DFT results

[DD-PBE0 on HSE06 geometries] m-zirconium dioxide, titanium-on-zirconium substitution complexed with a lanthanum-on-zirconium substitution, charge 0, spin 1/2, about C1 symmetry, nucleus: La with 7 O at 2.24 to 2.50 Å, part of the defect, 4.49 Å from the atom with the most spin (remark: a lower, rearranged state exists): net spin within the atom's Voronoi cell = 0.009 electrons